orthorhombic Pt3V2 (Immm, orthorhombic), at 4.5 GPa | r2SCAN | computed band gap: 0.00 eV
hexagonal PbTe (P63/mmc, hexagonal), +1% uniaxial strain along [0001] | WC | onset of strong absorption (10 per μm): 1.393 eV | reflectance at 589 nm: 62.72 % | refractive index at 589 nm: 4.713 | extinction coefficient at 589 nm: 4.235 | refractive index at 193 nm: 0.530 | extinction coefficient at 193 nm: 1.723 [experimental value: unstrained PbTe (Fm-3m): refractive index = 5.64]
cubic MoCs4S4 (P-43m, cubic) | MACE-MPA-0 (machine-learned potential) | shear modulus (Hill average): 8.11 GPa | Young's modulus (Hill average): 20.10 GPa | elastic constant C11: 23.61 GPa | elastic constant C12: 7.49 GPa | elastic constant C44: 8.14 GPa | Poisson's ratio (Hill average): 0.240
orthorhombic Zn3Mg2S5 (Imm2, orthorhombic), -1% uniaxial strain along [010] | r2SCAN | hole mass (harmonic mean over directions): 0.533 m_e | energy relative to the unstrained cell: 0.536 meV/atom | uniaxial stress, positive in tension: -0.757 GPa
orthorhombic Zn3NiGd2 (Pmm2, orthorhombic), +1.5% uniaxial strain along [010] | PBEsol | volume: 18.9 Å³ per atom
tetragonal V8N (P42/mnm, tetragonal) | PET-OMat-S (machine-learned potential) | shear modulus (Hill average): 56.26 GPa | Young's modulus (Hill average): 153.7 GPa | elastic constant C11: 261.0 GPa | elastic constant C12: 170.1 GPa | elastic constant C13: 139.4 GPa | elastic constant C33: 306.6 GPa
In4AlP2Sb3 (C2), +5.4% shear strain between [001] and [010] | PET-OMAD-S (machine-learned potential) | energy relative to the unstrained cell: 8.408 meV/atom | shear stress: 1.686 GPa
triclinic C24H12Cl4N4O2S8 (P-1, triclinic), at 6 GPa | LDA | density of states within about 0.4 eV of the Fermi level: 0.066 states/eV per atom
FeCoIn (I4mm) | SevenNet-0 (machine-learned potential) (remark: doubtful: it relaxed to a cell whose proportions differ from the given one's by over 8%; without LO-TO splitting) | highest zone-center phonon frequency: 235 cm⁻¹
TiO2 (P6222), started as P6222 | GFN1-xTB (tight binding) | energy relative to the P63/mmc structure: -11.39 meV/atom
tetragonal FeRuSc2O6 (P4/mmm, tetragonal) | r2SCAN | volume: 11.1 Å³ per atom
monoclinic PtMnO4 (C2/m, monoclinic) | r2SCAN+rVV10 | formation energy: -1.27 eV per atom
cubic HfAu3NaTe4 (P-43m, cubic) | PBEsol | mean electron effective mass: 0.12 electron masses
cubic ZrPbS3 (Pm-3m, cubic) | r2SCAN (remark: doubtful) | mean electron effective mass: 0.29 electron masses
monoclinic Ag2MgSiS2Se2 (C2, monoclinic) | PBEsol (remark: doubtful) | hole mass (harmonic mean over directions): 0.900 m_e
tetragonal CoZrGe2 (P4/nmm, tetragonal) | PBEsol | formation energy: -0.63 eV per atom